DFT results

crystal; symmetry; method; result
wurtzite MgS; P63mc; HSE06; calculated minimum direct band gap 4.59 eV
ScAuS2; R-3m; r²SCANh; "calculated minimum direct band gap 2.92 eV; crystal density 5.59 g/cc; energy relative to the most stable decomposition products 21 meV per atom"